Computed values

When moschelite (HgI) is calculated with rSCAN (remark: doubtful: it includes the strain energy of another functional's geometry), the E_f is -0.4 eV per atom. Experimentally, it has a formation enthalpy of -28.91 kcal/mol for Hg2I2 (298 K).
We ran DFT (PBEsol) on tetragonal ordered Hf₀.₂₅Zr₀.₇₅Se₂ (space group I-42m, No. 121) and found that its E_f is -1.1 eV per atom.